DFT results

| Crystal | Symmetry | System | expt. | Theory | Remark | Result |
|---|---|---|---|---|---|---|
| V7Ir | I4/mmm | neutral Ir-on-V antisite (site 1 of 3), 32-atom cell | - | DFT (r2SCAN) | - | mean outward NN displacement Δr around the defect 0.033 Å; maximum atomic displacement in the host lattice 0.040 Å |
| Ru3Co3CuNi | Pmm2 | - | - | hybrid DFT (HSE06) | - | magnetic moment per atom 1.10 μB/atom |
| PdAuSb4 | P4/mmm | - | - | HSEsol | - | calculated VBM–CBM gap 0.00 eV |
| Hf4NbN4 | I4/m | neutral H interstitial, 36-atom cell, from the pure elements | - | DFT-LDA | doubtful: it includes the strain energy of another functional's geometry | ΔEf -1.00 eV |
| titanium trialuminide (TiAl3) | Fmmm, no. 69 | - | TiAl3 (phase not stated): band gap 0 eV (metallic, no gap) | hybrid DFT (HSE06) | - | calculated VBM–CBM gap 0.00 eV |
| YNi2Zn3 | P6/mmm, no. 191 | neutral yttrium vacancy, 36-atom supercell | - | DFT (PBEsol) | - | DOS near EF (about ±0.4 eV) 0.581 states/eV per atom |
| Cr2Pd2C | R-3m | (10-11) surface, 7.2 Å film | - | r2SCAN+rVV10 | doubtful: the run may have ended in a false, metastable or unconverged electronic or spin state | DOS near EF (about ±0.2 eV) 0.760 states/eV per atom; degree of spin polarisation around EF 45.57 %; largest atomic spin magnetic moment 2.609 μ_B |
| IrRuPtNiSi4 | Ima2, no. 46 | - | - | PET-OMat-S (machine-learned potential) | - | formation enthalpy -0.52 eV atom⁻¹ |